two-atom system of uncharged Si and Cr in free space, head-on impact, CM-frame energies, lowest electronic state obtained | scalar-relativistic r²SCAN (remark: not checked against measurements) | distance of closest approach (at 1 eV) 1.711 Å | distance of closest approach (at 3 eV) 1.596 Å | distance of closest approach (at 10 eV) 1.388 Å | distance of closest approach (at 30 eV) 1.158 Å | distance of closest approach (at 100 eV) 0.908 Å | distance of closest approach (at 300 eV) 0.674 Å
two-atom system of uncharged N and Fe in free space, head-on impact, CM-frame energies, lowest electronic state obtained | scalar-relativistic LDA (remark: not checked against measurements) | distance of closest approach (at 1 eV) 1.139 Å | distance of closest approach (at 3 eV) 1.102 Å | distance of closest approach (at 10 eV) 1.012 Å | distance of closest approach (at 30 eV) 0.875 Å | distance of closest approach (at 100 eV) 0.695 Å | distance of closest approach (at 300 eV) 0.534 Å
two-atom system of uncharged Ca and As in free space, head-on impact, CM-frame energies, lowest electronic state obtained | scalar-relativistic r²SCAN (remark: not checked against measurements) | distance of closest approach (at 1000 eV) 0.530 Å | distance of closest approach (at 3000 eV) 0.362 Å
two-atom system of uncharged Mg and K in free space, head-on impact, CM-frame energies, lowest electronic state obtained | scalar-relativistic r²SCAN (remark: not checked against measurements) | distance of closest approach (at 1000 eV) 0.4147 Å | distance of closest approach (at 3000 eV) 0.2513 Å
two-atom system of uncharged K and Tc in free space, head-on impact, CM-frame energies, lowest electronic state obtained | scalar-relativistic MP2 (remark: not checked against measurements; less sure, as one determinant describes the pair poorly) | distance of closest approach (at 1 eV) 2.280 Å
two-atom system of uncharged Mo and Lu in free space, head-on impact, CM-frame energies, lowest electronic state obtained | scalar-relativistic r²SCAN (remark: not checked against measurements) | distance of closest approach (at 1 eV) 1.878 Å | distance of closest approach (at 3 eV) 1.774 Å | distance of closest approach (at 10 eV) 1.594 Å | distance of closest approach (at 30 eV) 1.391 Å | distance of closest approach (at 100 eV) 1.147 Å | distance of closest approach (at 300 eV) 0.928 Å
an isolated pair of neutral B and As atoms, lowest electronic state found, head-on collision, by centre-of-mass energy | scalar-relativistic LDA (remark: not checked against measurements) | distance of closest approach (at 1000 eV) 0.3449 Å | distance of closest approach (at 3000 eV) 0.208 Å
two-atom system of uncharged Si and Zr in free space, head-on impact, CM-frame energies, lowest electronic state obtained | scalar-relativistic PBE0 (remark: not checked against measurements) | distance of closest approach (at 1000 eV) 0.517 Å | distance of closest approach (at 3000 eV) 0.3429 Å